Computed values

According to r²SCAN, H diffusing interstitially in copper dialuminide (space group I4/mcm) (at the top of the highest barrier on the 3D diffusion pathway, 4 Al and 1 Cu neighboring H) has a shortest H-Al distance of 1.81 Å, a shortest H-Cu distance of 1.94 Å, a distance of H from the nearest ideal Al site of 1.63 Å and a length of H's hop of 1.88 Å.
According to r²SCAN, the Ti-H pair (Ti on Al's site and interstitial H) in Al (space group Fm-3m) (108-site supercell, 3.42 Å apart, sharing 2 host neighbours, H beside 4 Al) has a shortest H-Al distance of 1.80 Å.